Simulation summary

| crystal | symmetry | functional | closest Cu–Cu contact distance [angstrom] | NN Cu–Zn separation [angstrom] | NN Cu–Ga separation [angstrom] |
|---|---|---|---|---|---|
| GaZn₃Cu₁₂ | P4/mmm, no. 123 | r2SCAN meta-GGA | 2.56 | 2.56 | 2.57 |